Compound	Symmetry	Case	Method	Remark	Result
ClI$_2$Zr	Ama2	-	HSE06+D3(BJ)	-	density of states within about 0.4 eV of the Fermi level 0.175 states/eV per atom
cation-ordered rock salt lithium orthoniobate	-	$\mathrm{Y_{Nb}}$, 1-in-4 replacement	r²SCAN	-	calculated widest gap near the Fermi level 3.779 eV; calculated gap between filled and empty levels 0.000 eV
Ba$_2$In$_4$SnZn$_3$	P-4m2	neutral $\mathrm{V_{Zn}}$ (5-fold site), supercell size: 30 atoms, reference: pure elements	MACE-MPA-0 (machine-learned potential)	-	formation energy 0.22 eV
copper(I) nitrate	R-3c	$\mathrm{Ag_{Cu}}$, 1-in-8 replacement	PET-OMat-S (machine-learned potential)	-	substitution energy -0.11 eV
NbSe$_6$Te$_2$W$_3$	Pm	neutral $\mathrm{V_{W}}$ (site 3 of 3), supercell size: 24 atoms, reference: pure elements	rVV10	-	formation energy 2.91 eV
AlCd$_3$InO$_6$	R3m	neutral $\mathrm{V_{O}}$ (site 6 of 6), cell size N$_{atoms}$ = 33	HSE	-	calculated widest gap near the Fermi level 1.250 eV; calculated gap between filled and empty levels 1.250 eV
AgInSr	P-62m	-	GGA-PBEsol	without LO-TO splitting	highest zone-center phonon 139 cm-1
WNb6	C2/m	-	PET-MAD-S 1.6 (machine-learned potential)	-	formation energy -0.01 eV/atom
Li$_5$Sc$_3$	Cmmm	-	GGA-PBEsol	-	density 1.702 g/cm³; mean distance to the nearest neighbour 2.929 Å; lattice constant a 6.878 Å; lattice constant b 9.879 Å; lattice constant c 4.869 Å; mean distance from Li to its 8 nearest neighbours 2.983 Å
dihafnium silicide	I4/mcm	$\mathrm{Y_{Hf}}$, 1-in-16 replacement	r²SCAN	-	lattice constant a 6.591 Å; lattice constant c 5.191 Å; mean distance from the doped site to its 15 nearest neighbours 3.213 Å; change in volume per atom 1.787 %
Y4N2STe2	C2/m	(110) surface, 11.1 Å film	vdW-DF-cx	-	calculated smallest direct gap 1.500 eV
permingeatite (Cu$_3$SbSe$_4$)	-	$\mathrm{As_{Sb}}$, 1-in-4 replacement	LDA	doubtful: it includes the strain energy of another functional's geometry	substitution energy 0.30 eV
CdPb$_2$Se$_2$Te	Immm	-	GGA-PBEsol	-	formation energy -0.43 eV/atom
CuGa$_2$Mg$_6$	P-62m	neutral $\mathrm{Ga_{Mg}}$ (12-fold site), supercell size: 27 atoms, reference: pure elements	LDA	-	formation energy -0.17 eV
PPd$_3$Sr	C2/m	$\mathrm{Cd_{Pd}}$ (12-fold site), 1-in-18 replacement	LDA	doubtful: it includes the strain energy of another functional's geometry	substitution energy 0.85 eV
RhAlCl6	-	Ni substituting for Rh in a sheet, 1 in 4	HSE	-	calculated widest gap near the Fermi level 2.925 eV; net spin moment of the cell 1 μB; largest spin moment on one atom 1.431 μB